Simulation summary

| Crystal | Case | Functional | Remark | Polarization switching barrier [meV per formula unit] |
|---|---|---|---|---|
| HfO2 (polar orthorhombic Pca2₁) doped with Al on 6.25% of the cation sublattice and charge-balanced by vacancies on 1.56% of O sites | (001) film, biaxial strain ε = 0%, one Hf30Al2O63 quasirandom cell, lowest-lying unconstrained +P to −P path found, 32 f.u. | r2SCAN meta-GGA | not checked against measurements | 26.0 |